Computed values

When Hf3Mo2WN6 in R32 is calculated with BEEF-vdW, the DOS within ~0.4 eV of EF is 0.439 states/eV per atom. We ran rev-vdW-DF2 on TlHSe in Pm, monoclinic (lattice fixed to that of CsHSe) and found that its average nearest-neighbor distance is 2.088 Å and its average Tl-site bond length (14 nearest neighbors) is 3.756 Å. When MgYCu2 in P63/mmc is calculated with r2SCAN, the V/N is 18.5 Å3/atom. We ran PBEsol on CaMg₅P₄ in P3̄m1, trigonal and found that its theoretical band-gap energy is 1.14 eV. When TiTe₂ (titanium(IV) telluride) in R3m, rhombohedral is calculated with r2SCAN+D3(BJ), the DOS within ~0.2 eV of EF is 0.539 states/eV per atom and the mean magnitude of the group velocity on the Fermi surface is 2.044 10⁵ m/s. We ran SevenNet-l3i5 (machine-learned potential) on YSc3In4 in I4/mmm and found that its K0 is 65 GPa. When ordered Hf₀.₇₅Ti₀.₂₅S₂ in C2/m, monoclinic is calculated with PET-OMAD-S (machine-learned potential), the lowest zone-center optical phonon frequency (negative if imaginary) is 48.47 1/cm, the orientation-averaged phonon thermal conductivity at 300 K is 2.649 W/mK and the directionally averaged lattice thermal conductivity at 300 K without isotope scattering is 2.656 W/mK. When ordered KCuSe₀.₂₅S₀.₇₅ in Imm2, orthorhombic (+2.4% (010) biaxial strain, out-of-plane dimension fixed) is calculated with r2SCAN, the lowest zone-center optical phonon frequency (negative if imaginary) is 56.83 1/cm. We ran PBEsol on KBaSb in F-43m and found that its CBM effective mass is 0.23 mₑ. We ran HSE06 on AgIn₂NiBiSb in C2, monoclinic (at 4 GPa) and found that its theoretical band-gap energy is 0.00 eV. When BaPtZn₂Si in I4mm, tetragonal is calculated with AM05, the theoretical band-gap energy is 0.00 eV. We ran r2SCAN+D3(BJ) on Ga7AlS8 in P3m1 and found that its theoretical band-gap energy is 1.72 eV.